Calculated properties

monoclinic C9H14ClNO6 (C2/c) by HSE → calculated Eg (direct) 4.42 eV, calculated band gap in the presence of spin-orbit coupling 4.39 eV
LiPuI4 (P2/m) by HSE → calculated Eg (direct) 2.77 eV
BaSr2Hf2O7 (I4/mmm) by HSE → calculated Eg (direct) 5.36 eV, calculated band gap in the presence of spin-orbit coupling 5.15 eV, calculated smallest same-k valence-to-conduction gap with SOC 5.29 eV
rhombohedral NaIn2PuBr6 (R3) by HSE → calculated Eg (direct) 3.03 eV
Li3In(BO3)2 (P21/c) by HSE → calculated Eg (direct) 5.46 eV, calculated band gap in the presence of spin-orbit coupling 5.47 eV
triclinic CuRuO3F (P-1) by HSE → calculated Eg (direct) 2.28 eV
C5HBrClN3S (P21/c) by HSE → calculated Eg (direct) 2.83 eV, calculated band gap in the presence of spin-orbit coupling 2.83 eV
orthorhombic CdNiF4 (Cmmm) by HSE → calculated Eg (direct) 4.80 eV
orthorhombic CaLaCuTeS2 (Cmcm) by HSE → calculated Eg (direct) 1.46 eV, calculated band gap in the presence of spin-orbit coupling 1.40 eV, calculated smallest same-k valence-to-conduction gap with SOC 1.40 eV
NaMnPaS4 (Imma) by r²SCAN → calculated Eg (direct) 1.11 eV, calculated band gap in the presence of spin-orbit coupling 0.87 eV
monoclinic SrMn(PO4)2 (C2/m) by GW (G0W0@r2SCAN) → calculated Eg (direct) 3.88 eV, calculated band gap in the presence of spin-orbit coupling 3.82 eV, quasi-particle pole strength at the valence band top 0.73, quasiparticle weight at the conduction band minimum 0.70
monoclinic Pb2In(PO4)(P2O7) (P21/c) by HSE → calculated Eg (direct) 5.80 eV, calculated band gap in the presence of spin-orbit coupling 5.33 eV, calculated smallest same-k valence-to-conduction gap with SOC 5.36 eV
monoclinic C12H22ClNO4 (P21) by HSE → calculated Eg (direct) 6.33 eV, calculated band gap in the presence of spin-orbit coupling 6.30 eV
orthorhombic CdVO3 (Pnma) by HSE → calculated Eg (direct) 2.91 eV
orthorhombic Y2Te2S (Ibam) by HSE → calculated Eg (direct) 1.44 eV, calculated band gap in the presence of spin-orbit coupling 0.44 eV, calculated smallest same-k valence-to-conduction gap with SOC 1.41 eV
CuFe2O4 (P4122) by HSE → calculated Eg (direct) 3.12 eV